Simulation summary

* AgCuZnSiTe$_4$ (space group I$\bar{4}$, No. 82), temperature: 300: derived from AMSET without the carriers' screening of phonons (r2SCAN's bands fitted to HSE06's, with spin-orbit coupling), and from the phonons' Boltzmann equation (r2SCAN+rVV10) dimensionless figure of merit at 600 K, optimized over hole concentration, with the phonon thermal conductivity scaled from 300 K 0.59
* lithium thiogallate (space group Pna2$_1$, No. 33): derived from AMSET without the carriers' screening of phonons (r2SCAN's bands fitted to HSE06's, with spin-orbit coupling), and from the phonons' Boltzmann equation (r2SCAN+rVV10) dimensionless figure of merit at 600 K, optimized over hole concentration, with the phonon thermal conductivity scaled from 300 K 0.0481
* BiIrS (space group P2$_1$3, No. 198): derived from AMSET without the carriers' screening of phonons (r2SCAN's bands fitted to HSE06's, with spin-orbit coupling), and from the phonons' Boltzmann equation (r2SCAN) dimensionless figure of merit at 600 K, optimized over hole concentration, with the phonon thermal conductivity scaled from 300 K 0.349
* ordered CuIn$_{0.5}$Al$_{0.5}$O$_2$ (space group P$\bar{3}$m1, No. 164): derived from AMSET without the carriers' screening of phonons (r2SCAN's bands fitted to HSE06's, with spin-orbit coupling), and from the phonons' Boltzmann equation (r2SCAN) dimensionless figure of merit at 600 K, optimized over hole concentration, with the phonon thermal conductivity scaled from 300 K 0.119
* tetragonal NaGaTe₂ (space group I4/mcm, No. 140): derived from AMSET without the carriers' screening of phonons (r2SCAN's bands fitted to HSE06's, with spin-orbit coupling), and from the phonons' Boltzmann equation (r2SCAN+rVV10) dimensionless figure of merit at 600 K, optimized over hole concentration, with the phonon thermal conductivity scaled from 300 K 0.73
* Ag$_2$CdGeS$_4$ (space group Pna2$_1$, No. 33): derived from AMSET without the carriers' screening of phonons (r2SCAN's bands fitted to HSE06's, with spin-orbit coupling), and from the phonons' Boltzmann equation (r2SCAN) dimensionless figure of merit at 600 K, optimized over hole concentration, with the phonon thermal conductivity scaled from 300 K 0.67
* ordered Hg$_{0.5}$Zn$_{0.5}$Se$_{0.5}$S$_{0.5}$ (space group R3m, No. 160): derived from AMSET without the carriers' screening of phonons (r2SCAN's bands fitted to HSE06's, with spin-orbit coupling), and from the phonons' Boltzmann equation (r2SCAN+rVV10) dimensionless figure of merit at 600 K, optimized over hole concentration, with the phonon thermal conductivity scaled from 300 K 0.61
* ordered Mg$_{0.5}$Zn$_{0.5}$Te$_{0.5}$Se$_{0.5}$ (space group R3m, No. 160): derived from AMSET without the carriers' screening of phonons (r2SCAN's bands fitted to HSE06's, with spin-orbit coupling), and from the phonons' Boltzmann equation (r2SCAN+rVV10) dimensionless figure of merit at 600 K, optimized over hole concentration, with the phonon thermal conductivity scaled from 300 K 0.054